According to DFT-r2SCAN, MoIr7 (space group Fm-3m, No. 225) has a theoretical density of 20.93 g/cm3, an E_compound − E_competing phases of 38 meV per atom, an atomization energy per atom of 7.05 eV atom⁻¹ and a total density of states (TDOS) at E_F of 0.72 per eV per atom.
At the DFT-r2SCAN level, ZrTiC2 (space group R-3m) shows a theoretical density of 5.83 g/cm3, an E_compound − E_competing phases of 64 meV per atom, an atomization energy per atom of 7.33 eV atom⁻¹ and a total density of states (TDOS) at E_F of 0.13 per eV per atom.
At the DFT-r2SCAN level, Ba8V7O22 (space group R-3m, No. 166) shows a theoretical density of 5.42 g/cm3, an E_compound − E_competing phases of 0 meV per atom and an atomization energy per atom of 6.05 eV atom⁻¹.
According to r2SCAN+U+rVV10, (NH4)2Ni(H2P2O7)2·2H2O (space group P-1) has a theoretical density of 2.28 g/cm3 and an E_compound − E_competing phases of -2 meV per atom.
At the DFT-r2SCAN level, ScTi2N2 (space group Immm) shows a theoretical density of 4.54 g/cm3, an E_compound − E_competing phases of 49 meV per atom, an atomization energy per atom of 6.29 eV atom⁻¹ and a total density of states (TDOS) at E_F of 0.51 per eV per atom.
According to r2SCAN+U, KCrF6 (space group R-3, No. 148) has a theoretical density of 3.09 g/cm3 and an E_compound − E_competing phases of -51 meV per atom.
At the r2SCAN+rVV10 level, Sr5Bi2Te2Se6 (space group P-3m1, No. 164) shows a theoretical density of 5.60 g/cm3, an E_compound − E_competing phases of 12 meV per atom and an atomization energy per atom of 4.10 eV atom⁻¹.
At the DFT-r2SCAN level, NdMg2RuO6 (space group Pc, No. 7) shows a theoretical density of 5.78 g/cm3 and an E_compound − E_competing phases of 33 meV per atom.
At the DFT-r2SCAN level, Co5Pt7 (space group Cm, No. 8) shows a theoretical density of 16.70 g/cm3, an E_compound − E_competing phases of 45 meV per atom, an atomization energy per atom of 5.38 eV atom⁻¹ and a total density of states (TDOS) at E_F of 0.61 per eV per atom.
At the DFT-r2SCAN level, TaW4Si10 (space group I4/mmm, No. 139) shows a theoretical density of 9.74 g/cm3, an E_compound − E_competing phases of 16 meV per atom, an atomization energy per atom of 6.09 eV atom⁻¹ and a total density of states (TDOS) at E_F of 0.14 per eV per atom.
At the r2SCAN+rVV10 level, CuMg2GaS4 (space group I-42m) shows a theoretical density of 3.16 g/cm3, an E_compound − E_competing phases of 54 meV per atom and an atomization energy per atom of 4.04 eV atom⁻¹.
At the r2SCAN+rVV10 level, SiSeS (space group Ima2) shows a theoretical density of 2.91 g/cm3, an E_compound − E_competing phases of 18 meV per atom and an atomization energy per atom of 4.13 eV atom⁻¹. Experiment gives SiSeS (phase not stated) a density of 2.67 g/cm³ (orthorhombic, shock-synthesised, X-ray density).
At the DFT-r2SCAN level, TaMn2B4 (space group Immm, No. 71) shows a theoretical density of 8.98 g/cm3, an E_compound − E_competing phases of -13 meV per atom, an atomization energy per atom of 6.17 eV atom⁻¹ and a total density of states (TDOS) at E_F of 0.24 per eV per atom.
At the DFT-r2SCAN level, CdAs2 (cadmium diarsenide) (space group I4122, No. 98) shows a theoretical density of 5.71 g/cm3 and an atomization energy per atom of 2.42 eV atom⁻¹. When CdAs2 (I4122) is measured, the density is 5.88 g/cm³ (tetragonal).
According to DFT-r2SCAN, Au2SiSe3 (space group P21/c, No. 14) has a theoretical density of 7.00 g/cm3, an E_compound − E_competing phases of 105 meV per atom and an atomization energy per atom of 3.38 eV atom⁻¹.
At the r2SCAN+rVV10 level, SnP2S6 (space group R3, No. 146) shows a theoretical density of 3.04 g/cm3, an E_compound − E_competing phases of -48 meV per atom and an atomization energy per atom of 3.60 eV atom⁻¹.
At the r2SCAN+rVV10 level, Tl2HgGeTe4 (space group I-42m, No. 121) shows a theoretical density of 7.84 g/cm3, an E_compound − E_competing phases of -15 meV per atom and an atomization energy per atom of 2.68 eV atom⁻¹.
At the r2SCAN+rVV10 level, Ba2P2TeO9 (space group P-1) shows a theoretical density of 4.79 g/cm3, an E_compound − E_competing phases of -16 meV per atom and an atomization energy per atom of 5.49 eV atom⁻¹.
According to DFT-r2SCAN, Ca2Al3Si (space group R-3m, No. 166) has a theoretical density of 2.60 g/cm3, an E_compound − E_competing phases of 33 meV per atom, an atomization energy per atom of 3.64 eV atom⁻¹ and a total density of states (TDOS) at E_F of 0.38 per eV per atom.
At the r2SCAN+rVV10 level, Ag2SiTe3 (space group Imm2, No. 44) shows a theoretical density of 5.79 g/cm3, an E_compound − E_competing phases of 40 meV per atom, an atomization energy per atom of 3.16 eV atom⁻¹ and a total density of states (TDOS) at E_F of 0.12 per eV per atom.
According to r2SCAN+rVV10, ErNbN2 (space group P63/mmc) has a theoretical density of 10.12 g/cm3 and an E_compound − E_competing phases of -46 meV per atom.
At the DFT-r2SCAN level, CsAsTeO6 (space group Imma) shows a theoretical density of 5.96 g/cm3, an E_compound − E_competing phases of 33 meV per atom and an atomization energy per atom of 3.91 eV atom⁻¹.
At the r2SCAN+rVV10 level, zinc-blende GeSi shows a theoretical density of 3.95 g/cm3, an E_compound − E_competing phases of 13 meV per atom and an atomization energy per atom of 4.43 eV atom⁻¹.
According to DFT-r2SCAN, SbSe2 (space group C2/m, No. 12) has a theoretical density of 5.35 g/cm3, an E_compound − E_competing phases of 0 meV per atom and an atomization energy per atom of 2.77 eV atom⁻¹.
According to r2SCAN+U, juangodoyite Na2Cu(CO3)2 has a theoretical density of 3.01 g/cm3 and an E_compound − E_competing phases of -28 meV per atom. Experimentally, it has a density of 2.984 g/cm³ (juangodoyite, powder, calculated from X-ray cell).
At the DFT-r2SCAN level, ZrTa2C3 (space group P-3m1, No. 164) shows a theoretical density of 11.59 g/cm3, an E_compound − E_competing phases of -1 meV per atom, an atomization energy per atom of 8.24 eV atom⁻¹ and a total density of states (TDOS) at E_F of 0.26 per eV per atom.
According to r2SCAN+rVV10, Al2SbP (space group I-42d, No. 122) has a theoretical density of 3.52 g/cm3, an E_compound − E_competing phases of 36 meV per atom and an atomization energy per atom of 3.90 eV atom⁻¹.
According to DFT-r2SCAN, ScMn2 (space group Cmcm, No. 63) has a theoretical density of 5.12 g/cm3, an E_compound − E_competing phases of 7 meV per atom, an atomization energy per atom of 3.63 eV atom⁻¹ and a total density of states (TDOS) at E_F of 0.76 per eV per atom.
According to DFT-r2SCAN, Ti2NbPd (space group P4/mmm, No. 123) has a theoretical density of 7.47 g/cm3, an E_compound − E_competing phases of 16 meV per atom, an atomization energy per atom of 5.30 eV atom⁻¹ and a total density of states (TDOS) at E_F of 0.78 per eV per atom.
At the r2SCAN+rVV10 level, K2Bi2O5 (space group Ima2) shows a theoretical density of 6.28 g/cm3, an E_compound − E_competing phases of 25 meV per atom, an atomization energy per atom of 3.73 eV atom⁻¹ and a total density of states (TDOS) at E_F of 0.04 per eV per atom.
At the DFT-PBEsol level, CrCoIr2 (space group Pmmn) shows a theoretical density of 16.71 g/cm3, an E_compound − E_competing phases of -18 meV per atom and a total density of states (TDOS) at E_F of 0.89 per eV per atom.
At the DFT-r2SCAN level, Ta4AlC3 MAX phase shows a theoretical density of 12.78 g/cm3, an E_compound − E_competing phases of 4 meV per atom, an atomization energy per atom of 7.94 eV atom⁻¹ and a total density of states (TDOS) at E_F of 0.35 per eV per atom. In experiments on it, the density is 13.2 g/cm³ (β, 413 MAX phase).